crystal & space group & case & method & volume [Å³ per atom] \\
\hline
GST124 & #160 & +2% biaxial strain in the (0001) plane & rVV10 & 34.0 \\
CsRb2InCl6 & #146 & - & r2SCAN & 36.4 \\
ordered NiSn1.25Ge0.75 & #215 & +1.6% uniaxial strain along [001] & PBEsol & 18.3 \\
Ca2RhNi2 & #71 & - & r2SCAN & 18.3 \\